Calculated properties

Formula; Symmetry; Method; Calculated least direct gap [eV]; Density [g/cm³]
Fe₃Cr₇O₁₆; P1, #1; HSE06; 1.33; 5.11